DFT results

| Crystal | Symmetry | System | Method | Remark | Result |
|---|---|---|---|---|---|
| InAlO₃ | R3m, rhombohedral | Inᵢ× center, supercell size: 35 atoms | RPBE | doubtful | M_tot per cell 0.982 μB |
| ScBiSb2Se3Te3 | - | Sn substituting for Sb (next to 2 Se and 4 Te) in a sheet, 1 in 4 | GGA-PBE | doubtful | M_tot per cell 0.307 μB; maximum spin magnetic moment on a single atom 0.037 μB |
| Na4Mg4Sb3P | Cm | neutral Na vacancy (site 4 of 4), 48-atom cell | HSE | doubtful | M_tot per cell 1 μB |
| InGaAlSb₃ | Cm, monoclinic | Vac_Sb× center (next to 1 Al, 1 Ga and 2 In), supercell size: 36 atoms | LDA | doubtful | M_tot per cell 0.060 μB; maximum spin magnetic moment on a single atom 0.009 μB |
| GeSi₂N₄ | Pm, monoclinic | Vac_Ge× center (site 2 of 2), supercell size: 28 atoms | revPBE+D3(BJ) | - | M_tot per cell 4 μB; maximum spin magnetic moment on a single atom 0.369 μB |
| triclinic Mn₄Al₁₁ | - | Co_Mn center (site 1 of 2), 1 out of 8 | BLYP | - | M_tot per cell 0.000 μB; maximum spin magnetic moment on a single atom 0.011 μB |
| 1:2 ordered perovskite barium magnesium niobate | - | Vac_Ba× center (site 1 of 2), supercell size: 30 atoms | GGA-PBEsol | - | M_tot per cell 1.996 μB; maximum spin magnetic moment on a single atom 0.211 μB |
| eitelite Na₂MgC₂O₆ | - | Hg_Na center, 1 out of 8 | vdW-DF-C09 | - | M_tot per cell 1 μB; maximum spin magnetic moment on a single atom 0.444 μB |
| MgS | P63mc | Cu substituting for Mg (site 1 of 2), 1 in 16 | r²SCAN+rVV10 | - | M_tot per cell 1 μB; maximum spin magnetic moment on a single atom 0.456 μB |
| ordered Mg₀.₅Zn₀.₅O | P3m1, trigonal | N_O center (next to 3 Mg and 1 Zn), 1 out of 18 | LDA | - | M_tot per cell 1 μB; maximum spin magnetic moment on a single atom 0.662 μB |
| BN (boron nitride) | Cmc2₁, orthorhombic | Bᵢ× center, (112̄0)-oriented, in-plane biaxial strain of +1%, supercell size 32 atoms | GGA-PBEsol | - | M_tot per cell 0.906 μB; maximum spin magnetic moment on a single atom 0.330 μB |
| ordered Mg₀.₂₅Zn₀.₇₅O | Cm, monoclinic | Cu_Mg center (site 2 of 2), 1 out of 4 | GGA-PBE | - | M_tot per cell 1 μB; maximum spin magnetic moment on a single atom 0.566 μB |
| VW₂NbS₈ | Pmm2, orthorhombic | Cl_S center (site 3 of 4), 1 out of 16 | PBE+D3(BJ) | doubtful | M_tot per cell 0.876 μB; maximum spin magnetic moment on a single atom 0.246 μB |
| ordered Ge₀.₅Sn₂.₅N₄ | F4̄3m, cubic | Sb_Sn center (4-fold site), 20% Sb-doped | LDA | doubtful | M_tot per cell 0.151 μB; maximum spin magnetic moment on a single atom 0.024 μB |
| Ga₆P₅As | R3, rhombohedral | Pb_Ga center (site 3 of 4), 1 out of 12 | GGA-PBE | doubtful | M_tot per cell 0.243 μB; maximum spin magnetic moment on a single atom 0.029 μB |
| ZrSnSe₄ | P3̄m1, trigonal | Ga_Sn center, 1 out of 4 | r²SCAN+D3(BJ) | doubtful: the moment doesn't fit the electron count, so bands are partly filled on this k-mesh | M_tot per cell 0.882 μB; maximum spin magnetic moment on a single atom 0.076 μB |